Simulation summary

compound; symmetry; system; theory; nearest-neighbour distance d_NN of Si (neighbour: Se), charge -2 [Å]
GeAsSe; Pnna, No. 52; Si interstitial defect (Si_i); DD-RSH-CAM; 2.17